Simulation summary

At the LAK on r²SCAN geometries level, an In atom (bonded to 6 O at 2.12 to 2.46 Å) in In-Ga-Zn oxide (amorphous, 2:2:1 metal atomic ratio) (pristine, quenched model 4) (remark: such values missed their lab check, which had only other elements; a learned potential made the glass) shows a ¹¹⁵In quadrupolar coupling constant C_Q of 204 MHz.
At the HSE06 on r²SCAN geometries level, an In atom (bonded to 6 O at 2.09 to 2.32 Å) in amorphous In-Ga-Zn oxide (In:Ga:Zn = 4:1:1) (defect-free, quenched sample 2) (remark: such values missed their lab check, which had only other elements; a learned potential made the glass; the sign means little, as η is near 1) shows a ¹¹⁵In quadrupolar coupling constant C_Q of 274 MHz.
At the r²SCAN level, an In atom (neighbours O at 2.07, 2.10, 2.15, 2.15 and 2.23 Å; nearest metal Zn at 2.94 Å; 2.32 Å from the defect) at an O vacancy (charge +2; the missing O was bonded to 3 In and 1 Ga; nearest metals In at 2.3 Å, In at 2.3 Å, Ga at 2.5 Å, In at 2.6 Å and In at 3.4 Å) in In-Ga-Zn oxide (amorphous, 5:1:3 metal atomic ratio) (remark: such values missed their lab check, which had only other elements; a learned potential made the glass) shows a ¹¹⁵In quadrupolar coupling constant C_Q of 319 MHz and an electric field gradient asymmetry parameter of 0.85.
According to HSE06 on r²SCAN geometries, an In atom (bonded to 5 O; 3.51 Å from the defect) at an O vacancy (charge +2; the missing O was bonded to 2 In and 2 Zn; nearest metals In at 2.4 Å, Zn at 2.4 Å, In at 2.4 Å, Zn at 2.5 Å and Zn at 3.2 Å) in amorphous InGaZnO4 (cooled at 270 K/ps) (remark: such values missed their lab check, which had only other elements; a learned potential made the glass) has a ¹¹⁵In quadrupolar coupling constant C_Q of -346 MHz.
At the HSE06 on r²SCAN geometries level, an In atom (bonded to 5 O at 2.13 to 2.20 Å) in amorphous In-Ga-O with In:Ga = 3:1 (pristine, quenched model 1) (remark: such values missed their lab check, which had only other elements; a learned potential made the glass) shows a ¹¹⁵In quadrupolar coupling constant C_Q of 170 MHz.
According to r²SCAN, an In atom (bonded to 5 O; to 6 O without the defect; 2.58 Å from the defect) at an O vacancy (charge 0; the missing O was bonded to 2 In and 1 Ga; nearest metals Ga at 1.6 Å, In at 1.9 Å, In at 2.6 Å, Zn at 2.7 Å and Zn at 2.9 Å) in amorphous In-Ga-Zn oxide (In:Ga:Zn = 2:1:1) (remark: such values missed their lab check, which had only other elements; a learned potential made the glass) has a ¹¹⁵In quadrupolar coupling constant C_Q of -229 MHz and an electric field gradient asymmetry parameter of 0.88.
According to HSE06 on r²SCAN geometries, an In atom (bonded to 5 O at 2.12 to 2.18 Å) in amorphous In2O3 (defect-free, quenched sample 1) (remark: such values missed their lab check, which had only other elements; a learned potential made the glass; the sign means little, as η is near 1) has a ¹¹⁵In quadrupolar coupling constant C_Q of 152 MHz.
At the HSE06 on r²SCAN geometries level, an In atom (bonded to 4 O and 1 H; to 5 O without the defect; 2.14 Å from the defect) at interstitial H (charge -1; as H on metal; nearest metals In at 1.7 Å, In at 2.1 Å, In at 3.1 Å, In at 3.5 Å and Ga at 4.0 Å) in In-Ga-Zn oxide (amorphous, 3:1:1 metal atomic ratio) (remark: such values missed their lab check, which had only other elements; a learned potential made the glass; usually not the lowest form at this charge; includes a lasting rearrangement of the glass) shows a ¹¹⁵In quadrupolar coupling constant C_Q of 225 MHz.